| Compound | Symmetry | Case | Theory | Remark | Defect formation energy [eV] |
|---|---|---|---|---|---|
| Rh3Ti4 | #148 | neutral point defect Rh(Ti) (next to 7 Rh and 1 Ti), 28-atom cell, Rh-rich | optB88-vdW | doubtful: it includes the strain energy of another functional's geometry | -1.21 |
| B2Ir5Mg2Zn | #127 | neutral point defect B(Mg), 40-atom cell, from the pure elements | PET-OMat-S (machine-learned potential) | - | 2.94 |
| Sr2Ir4ZnSn3 | P-4m2 | neutral Ir-on-Sn antisite (4-fold site), 30-atom cell, from the pure elements | PBEsol | - | 1.56 |
| Al6BP7 | #160 | neutral point defect v(P) (site 6 of 7), 42-atom cell, from the pure elements | PBEsol | - | 3.83 |
| SnB2TiO6 | R-3 | neutral B vacancy, 40-atom cell, from the pure elements | BLYP | doubtful: it includes the strain energy of another functional's geometry | 6.62 |
| E-phase NiSiTi | - | neutral point defect Ni(Ti), 24-atom cell, from the pure elements | SOGGA | doubtful: it includes the strain energy of another functional's geometry | 2.06 |
| CdGa5Al5O16 | Cm | neutral O vacancy (site 4 of 12), 27-atom cell, from the pure elements | r2SCAN | - | 5.89 |
| Ca3MgIn12 | P4/mmm | neutral He interstitial, 32-atom cell, from the pure elements | PBEsol | doubtful | 1.82 |
| PdTe4 | #2 | neutral point defect H(i), 30-atom cell, Pd-rich | MACE-MPA-0 (machine-learned potential) | doubtful: it includes the strain energy of another functional's geometry | 0.36 |
| Nb2Ni3Si | #166 | neutral point defect Ni(Nb), 24-atom cell, from the pure elements | PET-OMat-S (machine-learned potential) | - | 0.29 |
| AuInNiRh | #216 | neutral point defect Au(Ni), 32-atom cell, from the pure elements | MACE-MPA-0 (machine-learned potential) | - | 0.03 |
| MoZn4Zr | #216 | neutral point defect Zr(Zn), 24-atom cell, from the pure elements | HSE06 | doubtful: it includes the strain energy of another functional's geometry | 1.43 |
| LaO6Sc3 | #146 | neutral point defect v(Sc) (site 1 of 3), 40-atom cell, from the pure elements | PBEsol | - | 13.32 |
| MoTa8 | #139 | neutral point defect H(i), 27-atom cell, from the pure elements | PBEsol | - | -0.50 |
| AsOsZr | #157 | neutral point defect v(As) (next to 3 Os and 6 Zr), 27-atom cell, from the pure elements | r2SCAN+SOC | doubtful: it includes the strain energy of another functional's geometry | 3.19 |
| Ir3NiSi2 | #115 | neutral point defect Ir(Si), 24-atom cell, from the pure elements | r2SCAN-L | doubtful: it includes the strain energy of another functional's geometry | 3.50 |
| LiMnO2 | Fddd | neutral Li-on-Mn antisite, 32-atom cell, from the pure elements | PBEsol | - | -0.99 |
| Al2CoTi | #123 | neutral point defect v(Co), 32-atom cell, from the pure elements | PBEsol | - | 1.05 |
| ReS4Se4W3 | #25 | neutral point defect v(S) (next to 1 Re and 2 W), 24-atom cell, from the pure elements | rVV10 | - | 2.47 |
| AgPt7 | #225 | neutral point defect v(Pt) (next to 12 Pt), 32-atom cell, Ag-rich | TM | doubtful: it includes the strain energy of another functional's geometry | 2.12 |
| RuTa2W2 | #139 | neutral point defect v(W), 25-atom cell, from the pure elements | r2SCAN | - | 3.34 |
| CN2Ti2V | #107 | neutral point defect Va(N) (next to 5 Ti and 1 V), 30-atom cell, from the pure elements | vdW-DF-cx | doubtful: it includes the strain energy of another functional's geometry | 3.16 |
| SSeZn2 | #6 | neutral point defect Se(S) (site 3 of 4), 32-atom cell, from the pure elements | r2SCAN+D4 | doubtful: it includes the strain energy of another functional's geometry | 0.34 |
| Mo4As3P | Pm | neutral As interstitial, 32-atom cell, from the pure elements | r2SCAN | - | 4.05 |
| HfNi11P | #12 | neutral point defect v(Ni) (next to 10 Ni), 26-atom cell, from the pure elements | PBEsol | - | 1.40 |
| C14 Mn2Nb | - | neutral point defect v(Mn) (site 1 of 2), 36-atom cell, Nb-rich | HSE06 | doubtful: it includes the strain energy of another functional's geometry | 2.14 |
| GaAl2As2Sb | Imm2 | neutral As vacancy, 30-atom cell, from the pure elements | optB88-vdW | doubtful: it includes the strain energy of another functional's geometry | 3.42 |
| Al4GeSiO10 | Amm2 | neutral O vacancy (site 1 of 6), 48-atom cell, from the pure elements | PBEsol | - | 5.85 |
| B3V | #166 | neutral point defect Va(V), 32-atom cell, V-rich | HSE06 | doubtful: it includes the strain energy of another functional's geometry | 5.74 |
| B2CaRh2 | #70 | neutral point defect v(Ca), 30-atom cell, from the pure elements | PET-OMAD-S (machine-learned potential) | - | 3.30 |
| Al6CoNi | #160 | neutral point defect Al(Ni), 32-atom cell, from the pure elements | r2SCAN | doubtful: it includes the strain energy of another functional's geometry | -0.80 |
| Nb6Mn5Ru | Immm | neutral Nb vacancy (next to 6 Mn, 6 Nb and 2 Ru), 24-atom cell, from the pure elements | HSE06 | doubtful: it includes the strain energy of another functional's geometry | 4.17 |